Task: estimate the RPBE result for the (210) surface of orthorhombic NbNiSi [Pnma, #62] (remark: on (210), S next to Nb, H to Nb and Ni).
Answer: activation barrier Ea for H₂S(ads) dissociation calculated with the RPBE functional 0.31 eV, RPBE energy of the H₂S dissociation transition state relative to the gas-phase molecule and clean surface -0.29 eV and dissociative chemisorption energy of H₂S with fragments on neighbouring sites at the RPBE level -1.51 eV

Q: What does RPBE give for the (112) surface of tetragonal La₂Pd₄GaGe₃ [P4̄m2, #115] (remark: on (112), S next to La, H to La and Pd)?
A: The activation barrier Ea for H₂S(ads) dissociation calculated with the RPBE functional is 0.17 eV and the RPBE energy of the H₂S dissociation transition state relative to the gas-phase molecule and clean surface is -0.162 eV.

Q: What does RPBE give for the (111) surface of tetragonal NiRuGa₂ [P4/mmm, #123] (remark: on (111), next to Ru)?
A: The activation barrier Ea for H₂S(ads) dissociation calculated with the RPBE functional is 0.37 eV and the RPBE energy of the H₂S dissociation transition state relative to the gas-phase molecule and clean surface is -0.091 eV.